Task: estimate the GLLB-SC result for SiO2 (space group C2/c) (-3% uniaxial strain along [010]).
Answer: mean electron mass 0.57 m_e
In experiments on SiO2 (amorphous), the electron mass is 0.5 m_e (film, tunnelling effective mass, thermally grown thin oxide, Fowler-Nordheim tunnelling).

Q: What does SCAN give for AlInGa2O6 (space group R3) (on the lattice of ScInGa2O6)?
A: The computed smallest direct gap is 2.792 eV.

Task: estimate the PBE+D3(BJ) result for CuAsBr4 (space group C2/m).
Answer: volume 26 Å³/atom

Q: What does r2SCAN+D3(BJ) give for orthorhombic AlB₆N₇ (space group Fmm2) (P = 4 GPa)?
A: The longest distance from Al to its first shell of neighbours is 1.742 Å and the change in volume is -7.561 %.